V3Mn6Al2Ga [Immm]
functional: GGA-PBEsol
remark: doubtful
energy relative to the composition-weighted average of VMn₂Ga and VMn₂Al in their Fm3̄m forms: -1.329 meV per atom
ν (Hill average): 0.285
longitudinal acoustic velocity (polycrystalline average): 7.028 km/s
transverse sound velocity vt of the polycrystalline aggregate: 3.855 km/s
Debye temperature ΘD from the average sound velocity: 561.9 K